DFT results

equiatomic iron-cobalt (Pm-3m), under [111] uniaxial tensile stress by PBEsol (remark: past the first instability in PBEsol) -> distance between the Co-Fe neighbours that the load stretches most (at 35% tensile strain) 3.276 Å